Task: estimate the SCAN result for N substituting for Se in Cd2SeTe in R3m (25% N).
Answer: computed gap between filled and empty levels 0.000 eV

Q: What does HSE06 give for an Al_Si center in orthorhombic SiSe2 (doped with 8.33% aluminum and biaxially strained by +1% in the (100) plane)?
A: The computed gap between filled and empty levels is 0.000 eV.

Q: What does PBEsol give for Mg3ZnS4 in Pm-3m?
A: The computed gap between filled and empty levels is 0.039 eV.

Q: What does LDA give for In3P2As in Pmm2, No. 25 (remark: doubtful: the result may owe much to the strain of another method's geometry)?
A: The computed gap between filled and empty levels is 0.000 eV.

Task: estimate the LDA result for a P_Ge center (site 3 of 3) in GeSi3 in P3m1, No. 156 (site fraction 1/9).
Answer: computed gap between filled and empty levels 0.000 eV

Q: What does PBEsol give for a Ga_Zn center (site 2 of 3) in CdZn3O4 in P3m1, No. 156 (site fraction 1/12)?
A: The computed gap between filled and empty levels is 0.000 eV.

Task: estimate the LDA result for In3GaTe2Se2 in P3m1, No. 156.
Answer: computed gap between filled and empty levels 0.139 eV

Q: What does RPBE give for an In_Si center (site 1 of 7) in GeSi7 in R3m, No. 160 (site fraction 1/28) (remark: doubtful: the moment doesn't fit the electron count, so bands are partly filled on this k-mesh)?
A: The computed gap between filled and empty levels is 0.000 eV.

Q: What does PBEsol give for a Si_Sn⁰ center in SnSi7 in P-43m, No. 215 (64-atom simulation cell)?
A: The computed gap between filled and empty levels is 0.166 eV.

Q: What does optB88-vdW give for TlGa3Ge4Te4 in P1, No. 1?
A: The computed gap between filled and empty levels is 0.000 eV.

Task: estimate the PBE result for PbSnSSe in R3m, No. 160.
Answer: computed gap between filled and empty levels 0.132 eV

Task: estimate the PBEsol result for As substituting for Si (site 1 of 5) in Ge3Si5 in R3m (1 in 20).
Answer: computed gap between filled and empty levels 0.000 eV